Calculated properties

ωB97X-D3(BJ) run on gas-phase oxidative addition of HI to CoCl2 to form CoHCl2I (remark: spin-contaminated; a species has a lower, rearranged form) finished: r(I···H) in the product (cleaved bond) = 3.73 angstrom, Mayer's bond order for the ruptured iodine-hydrogen bond in the reaction product = 0.00, d(Co–I) of the new bond in the product = 2.61 angstrom, BO_Mayer(Co–I) of the new bond in the product = 0.58, d(Co–H) of the new bond in the product = 1.46 angstrom, BO_Mayer(Co–H) of the new bond in the product = 0.82